First-principles data

Formula  Case  Functional  Remark  Core-level Zr 3d5/2 binding-energy shift (relative to the substrate's own line) [eV]  Initial-state part of the Zr 3d5/2 shift (relative to the substrate's own line) [eV]  Final-state (screening) part of the Zr 3d5/2 shift (relative to the substrate's own line) [eV]
pristine (-111) facet of m-ZrO2  Zr atom (bonded to 4 N, and to 2 O of the surface) of intact adsorbed Zr(NEtMe)4, adsorbate coverage of 0.75 per nm²  r²SCAN ΔSCF on r²SCAN+rVV10 geometries  its lab check passed, but had no case like this; less sure for a transition metal in a compound  -1.05  -0.93  -0.12